Computed values

HSE06 gives the oxygen vacancy complexed with nitrogen in the vicinity of the interface of amorphous Al2O3 with bixbyite-type In2O3(001) (located in bixbyite-type In2O3 at a distance of 0.0 Å from interface 1) (remark: one site in one model; this method missed its lab check) a position of the 0/-1 defect level above the bixbyite In2O3 valence band maximum of 2.07 eV.